{"formula": "α-quartz silicon(IV) oxide", "case": "Sn_Si-S_O pair, charge -1, spin 1/2, about C1 symmetry", "xc": "PBEsol on HSE06 geometries", "total spin population on the O atoms [electrons]": 0.34, "total spin population on the S atoms [electrons]": 0.28, "total spin population on the Si atoms [electrons]": 0.02, "total spin population on the Sn atoms [electrons]": 0.36}
{"formula": "monoclinic zirconium(IV) oxide", "case": "Pb_Zr, charge +1, spin 1/2, about C1 symmetry", "xc": "r2SCAN on HSE06 geometries", "total spin population on the O atoms [electrons]": 1.04, "total spin population on the Pb atoms [electrons]": 0.00, "total spin population on the Zr atoms [electrons]": -0.04}
{"formula": "cubic Y2O3", "sg": "Ia-3", "case": "Si on Y's site next to a vacancy of O, charge 0, spin 1/2, on the Y site with 6 O at a mean 2.28 Å, about C1 symmetry", "xc": "r2SCAN on HSE06 geometries", "remark": "this charge is never the stable one", "total spin population on the O atoms [electrons]": 0.29, "total spin population on the Si atoms [electrons]": 0.41, "total spin population on the Y atoms [electrons]": 0.30}
{"formula": "zircon-type ZrSiO4", "case": "V_O-V_O pair, charge -1, spin 1/2, about C2 symmetry", "xc": "HSE06 hybrid DFT", "remark": "this charge is never the stable one", "total spin population on the O atoms [electrons]": 0.20, "total spin population on the Si atoms [electrons]": 0.03, "total spin population on the Zr atoms [electrons]": 0.77}
{"formula": "rutile (titanium(IV) oxide)", "case": "Tc_Ti, charge -2, spin 3/2, about Cs symmetry", "xc": "r2SCAN on HSE06 geometries", "remark": "this charge is never the stable one", "total spin population on the O atoms [electrons]": 0.37, "total spin population on the Tc atoms [electrons]": 1.68, "total spin population on the Ti atoms [electrons]": 0.96}
{"formula": "tetragonal SrTiO3", "sg": "I4/mcm", "case": "Re on Ti's site, charge 0, spin 3/2, about C4h symmetry", "xc": "DD-PBE0 on HSE06 geometries", "remark": "some of the distortion may be the host's own", "total spin population on the O atoms [electrons]": 0.66, "total spin population on the Re atoms [electrons]": 1.86, "total spin population on the Sr atoms [electrons]": 0.03, "total spin population on the Ti atoms [electrons]": 0.46}